Simulation summary

compound; symmetry; system; functional; remark; result
gaseous [Ti(NEtMe)4]2; -; -; PBE0-D3(BJ); -; "shortest Ti-N distance, centre to ligand 1.903 Å; max. Ti-N bond length (central atom to ligand) 1.915 Å; IAO partial charge of the central Ti atom 1.32 e; net Bader charge on the Ti center 2.12 e; distance between the two central atoms 5.843 Å"
dehydrated amorphous SiO2 with 1.4 free OH groups per nm² and strained, exposed Si atoms; -; "reaction HfCl4 → HfCl3* + Cl* at a full inhibitor layer of aniline (bound by aniline → C6H6N* + H*; 1.4 per nm²), lateral cell area 1.45 nm², under 10 Pa of gas"; transition-state theory on HSE06-D3(BJ)//r2SCAN+rVV10; "not checked against measurements; an unconfirmed saddle; one patch of a glass that a learned potential made; the slab has a lower form; with estimated vibrations"; log10 k_fwd (k_fwd in s⁻¹, adsorbed reactant) at 250 °C -0.1
W; Im-3m; Te on W's site; PBEsol + defect scattering theory; spin-orbit coupling would change it; residual resistivity per atomic percent in the dilute limit 8.59 μΩ cm per at.%
diamond cubic Si; Fd-3m; N on Si's site next to Sn on Si's site, charge 0, spin 1/2, about C3v symmetry, nucleus: Sn with 3 Si at 2.54 Å and 1 N at 2.84 Å, part of the defect and with the most spin; hybrid DFT (HSE06); the isotropic part lacks core polarization; "a_iso(¹¹⁹Sn) -2341 MHz; A_dip(¹¹⁹Sn) (A∥ = A_iso + 2A_dip) -306 MHz"
hydroxylated monoclinic HfO2(-111), with 2.3 terminal OH and 2.3 bridging OH per nm²; -; "band of the torsion of CH3 bonded to N (mixed with the torsion of CH3 bonded to Si; the lower in wavenumber of 2 such; one mode per cell) at the reacting site after the step O-H* + SiMe2(NMe2)2 → O-SiMe2(NMe2)* + HNMe2, 1.3 nm² cell"; DFT (PBEsol); "such values missed their lab check in r2SCAN+rVV10; the product may have lower forms"; harmonic frequency ω 286 cm-1
zinc-blende InAs; -; H atom occupying an As lattice site, charge state +2, H relaxed off-center, resembling an interstitial–vacancy pair; DFT (PBEsol); the host's gap nearly or wholly closes in this functional; "H–In bond-stretching force constant k (2 closest In among the neighbours of H and of its original site) 0.7 eV/Å²; H–In stretching force constant for the 3rd to 4th nearest In among the neighbors of H and of its initial site -0.2 eV/Å²"
Si2Cl6 on the pristine bixbyite Y2O3 (111) surface; -; coverage 0.52 per nm², reacted: split into Si2Cl4 (on O) and 2 × Cl (on Y), 2 Si-Cl bonds opened; r2SCAN+rVV10; "not checked against measurements; other products may be lower"; reactive adsorption energy relative to the gas-phase molecule (negative = exothermic) -7.39 eV
amorphous InGaZnO4 (a-InGaZnO4); -; "Ga atom (with a share of the trapped electrons; neighbours O at 1.86, 1.89 and 1.96 Å; nearest metal In at 2.74 Å; 2.82 Å from the defect) at interstitial H (charge -1; as a hydroxyl; nearest metals Ga at 2.5 Å, Ga at 2.7 Å, In at 2.7 Å, Zn at 2.7 Å and Ga at 2.8 Å)"; HSE06 on r2SCAN geometries; "such values missed their lab check; a learned potential made the glass; it may ionize in a larger cell; metals trap two of the electrons, and in HSE06 such forms are almost never as stable as charge +1; includes a lasting rearrangement of the glass"; "⁷¹Ga quadrupolar coupling constant C_Q -18.3 MHz; electric field gradient asymmetry parameter 0.72"
beta-Ga2O3; C2/m; F atom occupying an O lattice site neighboring a C atom occupying an O lattice site, charge 0, spin 1/2, on the O site with 3 Ga at a mean 1.91 Å and the O site with 3 Ga at a mean 1.87 Å, about C1 symmetry, nucleus: O with 3 Ga at 1.84 to 1.95 Å, 2.81 Å from the atom with the most spin; hybrid DFT (HSE06); this charge is never the stable one; integrated p spin density inside the atomic PAW sphere 0.029 electrons
one Ar atom on free-standing graphene with a ten-atom hole (two fused rings) whose 8 rim atoms each carry one H; -; at the penetration transition state; r2SCAN+rVV10; -; frozen-sheet ν̃_harm of the highest guest mode 156 cm-1
gas-phase reaction AuMe(PF3) → AuMe + PF3; -; -; r2SCAN-D4//PBE0-D3(BJ); this method missed its lab check; ΔH_diss(298 K) of the bond 155.0 kJ/mol
defect complex of an oxygen vacancy and an added chlorine atom near the a-SiO2/a-InGaZnO4 heterointerface (model 2); -; 0.5 Å deep in a-InGaZnO4, measured from interface 2; hybrid DFT (HSE06); "one site in one model; includes a wider rearrangement of the stack; not checked against measurements"; energy required to remove the Cl atom to a free neutral atom at fixed defect charge +1 5.01 eV
gaseous B(tBu)Cl2; -; name: (tert-butyl)dichloroborane; binary-encounter-Bethe (BEB) theory on Hartree-Fock orbitals with an ωB97M-V threshold; not checked against measurements; "total electron impact ionisation cross-section at 100 eV 17.4 Å²; total electron impact ionisation cross-section at 200 eV 13.7 Å²; total electron impact ionisation cross-section at 500 eV 7.99 Å²; total electron impact ionisation cross-section at 1000 eV 4.82 Å²"
a free-standing (100) film of 8 cation layers cut from body-centred tetragonal (P42/mnm) GaN; -; indexed on a 5.5 × 5.5 × 3.2 Å cell, bare; one-shot HSE06 on r2SCAN+rVV10 orbitals and geometries; "not checked against measurements; the k-mesh can miss a band edge"; "ionisation potential averaged over the two faces 6.40 eV; E_vac − E_CBM averaged over both faces 3.30 eV; calculated bandgap (counting any surface states) 3.10 eV"
gas-phase dissociation Ti(tBu)Cl3⁻ → TiCl3⁻ + tBu; -; -; ωB97M-V//ωB97X-D3(BJ); not checked against measurements; dissociation energy (T = 0 K) 2.04 eV
reaction Mo((CH3)3CN)2Cl2* → Mo((CH3)3CN)Cl2* + (CH3)3CN* on Mo(110); -; -; harmonic transition-state theory on RPBE//rev-vdW-DF2; "a bond is so stretched that an adsorbate may be little more than its pieces; the barrier may be far too high, as the path may not begin at the reactant's lowest pose; it probably has a faster way to split; further bonds break past the saddle"; log10 of the backward rate constant in site⁻¹ s⁻¹ at 300 °C and unit coverages 0.0